First-principles data

Al [Fm-3m] was studied in rSCAN, where its DOS within ~0.2 eV of EF equals 0.367 states/eV per atom and its mean carrier speed at the Fermi energy equals 14.87 10⁵ m/s.
A neutral Ca-on-Pd antisite defect (next to 8 Ca and 6 Pd) in AuPd4Ca5 [P4/mmm] (40-atom cell) was studied in r2SCAN+SOC, where its DOS within ~0.4 eV of EF equals 0.380 states/eV per atom.
Within PET-MAD-S 1.6 (machine-learned potential), Cd2Zn2Ca3 [Immm] is found to have a Hill shear modulus of 17.21 GPa, a VRH Young's modulus of 44.39 GPa, a maximum zone-centre vibrational frequency of the computational cell of 190.7 cm^-1, a mixing energy relative to Ca3Zn4 and Ca3Cd4 in the Immm structure of -2.469 meV/atom, a ν_VRH of 0.290 and a polycrystalline P-wave velocity of 3.651 km s⁻¹.
a (0001)-oriented Ni3PtCo3 surface [P63/m] (8.2 Å film) was studied in r2SCAN+rVV10 (remark: doubtful: it includes the strain energy of another functional's geometry), where its surface energy per unit area equals 2.38 J/m^2.
a (100)-oriented Hf2CN surface [P4/nmm] (8.0 Å film) was studied in r2SCAN+SOC, where its WF equals 3.08 eV.
Within DFT-r2SCAN, corundum-type V2O3 [R-3c] is found to have a formation enthalpy of -2.68 eV/atom. In experiments on it, the formation enthalpy is -1219 kJ/mol (298 K).
Within DFT-HSE06, a neutral O-site vacancy (site 5 of 5) in Ti4Sr4O11 [Pmm2] (38-atom cell) (remark: doubtful) is found to have a total spin moment per cell of 3.981 Bohr magnetons.
Within DFT-r2SCAN, Al8Fe4La [C2/m] is found to have a DOS within ~0.4 eV of EF of 0.502 states/eV per atom, a spin polarization near the Fermi level of -42.20 % and a highest spin moment of any atom of 1.987 Bohr magnetons.
Within MS-PBEl, a neutral N interstitial in W3TiN4 [Imm2] (32-atom cell, from the pure elements) (remark: doubtful: it includes the strain energy of another functional's geometry) is found to have a ΔEf of 4.58 eV.
a (100)-oriented YLaO2Te surface [I4mm] (8.0 Å film) was studied in DFT-HSE06, where its theoretical E_gap equals 1.81 eV.
Within DFT (LDA), GaIn3Sr2S8 [P222] is found to have a theoretical E_gap of 2.19 eV.
CrMo7N8 [P3m1] was studied in PBEsol+DMFT, where its maximum PM-phase persistent d-shell moment equals 0.438 Bohr magnetons and its max. instantaneous d moment equals 1.910 Bohr magnetons.